| formula | space group | theory | shear modulus G [GPa] | Young's modulus E [GPa] |
|---|---|---|---|---|
| Ni2RhAu2Zn3Al | I4mm | r²SCAN | 50 | 136 |
| BaCaSn2 | Pmmn | r²SCAN | 20 | 50 |
| Ba2GaO2Pt | P4/nmm | r²SCAN | 40 | 105 |
| AsBrCd3I2 | Pm | r2SCAN+rVV10 | 7 | 19 |
| Ac3BeN3 | P4/mmm | r²SCAN | 55 | 140 |
| HfO6Sn2 | Pmmm | r²SCAN | 101 | 262 |
| S3SeSnSr3 | R3m | r²SCAN | 24 | 61 |
| As5GaIn4 | R3m | r2SCAN+rVV10 | 31 | 79 |
| Fe2Pd | Fd-3m | r²SCAN | 86 | 222 |
| B5Ni6 | C2/c | r²SCAN | 105 | 279 |
| CSTa2 | P-3m1 | r²SCAN | 45 | 113 |
| Cs2La4Th2Ge5Se7 | P1 | GGA-PBEsol | 19 | 48 |
| spinel MoNa2O4 | - | r²SCAN | 33 | 85 |
| A15 SiTa3 | Pm-3n | r²SCAN | 85 | 225 |
| CaZn2MnN16H32Cl8 | P2/m | r2SCAN+rVV10 | 13 | 35 |
| Al4Sb3As | I-42m | r2SCAN+rVV10 | 35 | 88 |
| As2KRu4Ta3W2 | P4/mmm | r2SCAN+rVV10 | 69 | 179 |
| HfW7N12 | P-31m | r²SCAN | 182 | 445 |
| GaNa3O8P2 | P-1 | r²SCAN | 29 | 74 |
| N3Ti2Zr | P-3m1 | r²SCAN | 179 | 442 |
| Cs2Cu2O4Sn | C2/c | r²SCAN | 6 | 16 |
| 4H-InN | P63mc | r2SCAN+rVV10 | 55 | 146 |
| BF8Sb | Cmcm | r2SCAN+rVV10 | 9 | 22 |
| H4Rb2Zn | Pnma | r²SCAN | 11 | 28 |
| LiNa3O6Sn2 | C2/m | r²SCAN | 64 | 158 |
| CuO4Tc | Pbcn | r2SCAN+U+rVV10 | 18 | 50 |
| GaH3Rb | P2_1/c | r²SCAN | 6 | 15 |
| YPtPb | F-43m | GGA-PBEsol | 30 | 81 |
| Ca4PdO6 | R-3c | r²SCAN | 61 | 156 |
| In4S3Se3 | I4_1md | r2SCAN+rVV10 | 17 | 46 |
| zircon-type AsO4Sc | - | r²SCAN | 77 | 199 |
| monoclinic GaSe2Tl | C2/c | r2SCAN+rVV10 | 8 | 22 |